Computed values

Q: What does r²SCAN+SOC give for CdSnAsBi (space group I212121)?
A: The E_f is -0.04 eV/atom.

Q: What does vdW-DF-C09 give for LaC3O6H3 (space group R3m)?
A: The E_f is -1.54 eV/atom.

Task: estimate the hybrid DFT (HSE06) result for Ca2Pd3Au (space group R-3m).
Answer: E_f -0.80 eV/atom

Q: What does DFT (PBEsol) give for Mg7BeSe8 (space group P3m1)?
A: The mean atomic volume is 24.8 Å3/atom.

Task: estimate the DFT (r2SCAN) result for BaIrRhO6 (space group P312) (-0.5% uniaxial strain along [0001]).
Answer: lattice parameter along the a axis 5.278 angstrom, c 5.538 angstrom, calculated density 6.567 g/cm³, ⟨dNN⟩ 2.016 angstrom, minimum first-shell distance around Ir 1.928 angstrom and d_max from Ir to its first coordination shell 1.928 angstrom

Task: estimate the DFT (PBEsol) result for CaAl (space group Cmcm).
Answer: lowest optical phonon frequency at Γ (imaginary shown as negative) 142.4 cm⁻¹

Task: estimate the DFT (LDA) result for Na2SrSbF (space group P4/mmm).
Answer: θD from the mean sound velocity 320.2 K

Task: estimate the DFT (r2SCAN) result for Sc6Zn2AlIn3 (space group I4mm).
Answer: DOS within ~0.4 eV of EF 0.592 states/eV per atom, highest Gamma-point phonon wavenumber of the calculated cell 282.5 cm⁻¹ and energy relative to the composition-weighted average of Sc3ZnAl2 and Sc3ZnIn2 in their P4/mmm forms 7.512 meV per atom

Task: estimate the hybrid DFT (HSE06) result for Ba3PtO4 (space group I4/mmm).
Answer: computed minimum vertical band gap 3.023 eV

Task: estimate the PBEsol+DMFT result for titanium disulphide (space group P42/mnm).
Answer: largest long-lived d-shell local moment in the paramagnetic state 0.010 μ_B and maximum short-time (τ = 0) d-shell moment 1.462 μ_B

Q: What does DFT (r2SCAN) give for barium trisulfide (space group Aea2)?
A: The average high-frequency dielectric constant is 4.529 and the n_avg (long-wavelength limit, mean over directions) is 2.128.

Q: What does DFT (PBEsol) give for In2Ga2P3As (space group R3m)?
A: The E_f is -0.25 eV/atom.